Calculations on a Ti atom (bonded to 1 C at 2.15 Å, 2 O at 2.22 to 2.28 Å and 2 Al at 2.93 to 3.14 Å; bonded to the added O; in the electrode's outer plane) at interstitial O (1.2 Å outside the electrode's outer plane) in a stack of Ti₃AlC(001)–amorphous HfO₂–Ti₃AlC(001) junction with LAK ΔSCF on r²SCAN geometries (remark: atoms' shifts narrowly missed their lab check; one small model of the interface; includes a wider rearrangement of the stack; the stack's own moments are left out) yield a core-level Ti 2p binding-energy shift (relative to the same atom without the defect) of 0.31 eV.